DFT results

WH2(cyclo[CCHCHCHCH])Cp adsorbed on W(110) by RPBE//rev-vdW-DF2 (remark: the same calculation in rev-vdW-DF2 missed its lab check) → formation energy (against W(s), CH4(g) and H2(g)) 10.48 eV
outward diffusion of C at the Co/Si-terminated CoSi2(110) surface, 1.2 C atoms/nm², from its most stable site up to 2.15 Å deep to that on the surface by BEEF-vdW + harmonic transition-state theory on rescaled rev-vdW-DF2 geometries and vibrations (remark: not checked against measurements; a lower route may have been missed) → log10 of the rate constant in s⁻¹ (200 °C) 10.0, log10 of the rate constant in s⁻¹ (300 °C) 10.5, log10 of the rate constant in s⁻¹ (400 °C) 10.9
clean ($\bar{1}$11) face of HfO$_{2}$ in the monoclinic phase, C atom (in C3H10NSi; bonded to 3 H and Si; one of 3 alike) of reacted SiMe3(NHSiMe3) (split into C3H9Si (on O) and C3H10NSi (on Hf)), at a coverage of 0.76/nm² by r2SCAN ΔSCF on r2SCAN+rVV10 geometries (remark: not checked against measurements; other products may be lower) → core-level C 1s binding-energy shift (relative to C bonded to 3 H and Si in gaseous SiMe3(NHSiMe3)) -0.51 eV, initial-state part of the C 1s shift (relative to C bonded to 3 H and Si in gaseous SiMe3(NHSiMe3)) 0.35 eV, final-state (screening) part of the C 1s shift (relative to C bonded to 3 H and Si in gaseous SiMe3(NHSiMe3)) -0.86 eV
single gas-phase pair of neutral Ge and Cd atoms, lowest electronic state found, relative to the separated-atom limit by scalar-relativistic PBE0 (remark: not checked against measurements) → interaction energy (1.4 Å apart) 28.33 eV, interaction energy (1.5 Å apart) 18.31 eV, interaction energy (1.6 Å apart) 11.78 eV, interaction energy (1.8 Å apart) 4.572 eV, interaction energy (2 Å apart) 1.341 eV, interaction energy (2.2 Å apart) -0.070 eV
short-circuited SrVO$_{3}$/PbTiO$_{3}$/SrVO$_{3}$ (001) capacitor with a tetragonal P4mm film and SrO-terminated electrodes, thickness 17 cation planes, terminated by TiO$_{2}$, SrVO$_{3}$ in the cubic perovskite structure strained to match the ferroelectric, abrupt junctions, single-domain state by spin-polarized r2SCAN+rVV10 on geometries relaxed without spin (remark: the same calculation in r2SCAN+rVV10 missed its lab check; sensitive to spin; carriers spilled into the film in r2SCAN+rVV10, so barriers and fields reflect a pinned band edge, not the interface; includes any change in the interface's bonding) → change in the electron barrier on polarization switching (pointing away from the electrode minus toward it) 1.62 eV
Co(CH$_{2}$CHCH$_{2}$)(CO) on Co(0001) by r2SCAN+rVV10//rev-vdW-DF2 (remark: the same calculation in rev-vdW-DF2 missed its lab check) → formation energy (against Co(s), CH4(g), H2O(g) and H2(g)) 4.40 eV
Hf$_{0.5}$Zr$_{0.5}$O$_{2}$:(Gd,Ta) in the polar Pca2₁ phase, on 6.25% and 6.25% of cation sites respectively, at zero stress, single quasirandom Hf$_{14}$Zr$_{14}$Gd$_{2}$Ta$_{2}$O$_{64}$ supercell without domain walls, tensor axes: 1 long axis, 3 along P (P = 0 in fluorite) by HSE06 (remark: not checked against measurements) → elastic constant C11 345 GPa, elastic constant C22 402 GPa, elastic constant C33 392 GPa, elastic constant C23 130 GPa, elastic constant C13 101 GPa, elastic constant C12 133 GPa
amorphous phase of In-Ga-Zn-O with 2:1:1 cation stoichiometry, In atom (neighbours O at 2.04, 2.09, 2.14 and 2.17 Å; nearest metal Zn at 3.25 Å; 2.22 Å from the defect) at an O vacancy (charge +2; the missing O was bonded to 2 In and 1 Ga; nearest metals In at 2.2 Å, Ga at 2.7 Å, Zn at 2.7 Å, In at 2.7 Å and Zn at 3.0 Å) by r2SCAN ΔSCF (remark: not checked against measurements; a learned potential made the glass; without the cell's charged background, about 0.2 eV higher per unit of positive charge) → core-level In 3d binding-energy shift (relative to its element's mean in the defect-free film) 0.81 eV